First-principles data

formula & case & theory & Ru Bader charge (ground state) [e] & final-state Bader charge of Ru, including the core-hole charge [e] \\
\hline
clean Ru(0001) & surface Ru atom (bonded to H and 9 Ru; level with the adsorbate-free surface's top heavy atom) beside intact adsorbed Ti(OiPr)4, coverage 0.63 per nm² & r2SCAN on r2SCAN+rVV10 geometries & -0.04 & -0.31 \\